- Cu$_{2}$ZnSnS$_{2}$Se$_{2}$ [#5]: DFT-HSE06 electron band mass 0.13 mₑ
- Fr2NaInF6 [Fm-3m]: r2SCAN+D4+SOC harmonic mean of the directional hole effective masses 1.343 mₑ
- NaRbBi$_{2}$Se$_{4}$ [#5], in the NaRbBi$_{2}$S$_{4}$ lattice: DFT-HSE06 calculated direct gap E$_{g}$,dir 1.561 eV
- CuSiAsTe [#160]: PBEsol+D3 density of states within about 0.2 eV of the Fermi energy 0.294 states/eV per atom, Fermi-surface average of v$_{F}$ 4.150 10⁵ m/s
- CdSe [P42/mnm]: DFT-HSE06 calculated band gap E$_{g}$ 1.69 eV [measured: CdSe (phase not stated): band gap 1.67 eV (300 K, direct; zincblende and wurtzite not distinguished)]
- Rb$_{4}$Li$_{2}$BiSb [#38], [001] axis strained uniaxially by -3%: HSE12 V/N 40.0 Å³/atom
- Mg$_{2}$SeS [#156], (4+4) SL: DD-PBE0 calculated band gap E$_{g}$ 4.22 eV
- In$_{2}$AlP$_{2}$Sb [#164]: MS0 V/N 21.3 Å³/atom
- Ba$_{2}$Mg$_{2}$Al$_{5}$Ga [#21]: r2SCAN+D3(BJ)-ATM ΔE$_{f}$ -0.24 eV per atom
- WMo$_{5}$ [#164]: DFT-r2SCAN density of states within about 0.2 eV of the Fermi energy 0.532 states/eV per atom, Drude plasma energy ħω_p averaged over directions 8.185 eV, Drude ħω_p (ab-plane component) 8.140 eV, Drude ħω_p (c-axis component) 8.275 eV, bulk resistivity × MFP, directional mean 6.739 10⁻¹⁶ Ω m², ρλ figure of merit for basal-plane transport 6.801 10⁻¹⁶ Ω m²
- Ba$_{2}$H$_{2}$BrI [#99]: DFT-HSE06 calculated direct gap E$_{g}$,dir 4.000 eV
- Dy2CuAu [Fm-3m], +1.5% shear strain between [110] and [001]: WC density of states within about 0.2 eV of the Fermi energy 8.233 states/eV per atom, Fermi-surface average of v$_{F}$ 0.403 10⁵ m/s, DOS spin polarization near E$_{F}$ -93.59 %, largest local magnetic moment (spin contribution) 4.700 μ_B
- TaAg$_{2}$ [#63]: DFT-PBEsol B$_{0}$ 162 GPa
- AuSiAs [R3m]: r2SCAN0 calculated direct gap E$_{g}$,dir 2.855 eV
- ScFClI [#160]: r2SCAN+D3(BJ) (remark: doubtful) harmonic mean of the directional hole effective masses 0.577 mₑ
- Fe$_{3}$Al [#225], (001) in-plane biaxial strain of +2%, no out-of-plane cell relaxation: DFT-PBEsol lowest Γ-point phonon frequency excluding acoustic modes (imaginary reported as negative) 191.7 cm⁻¹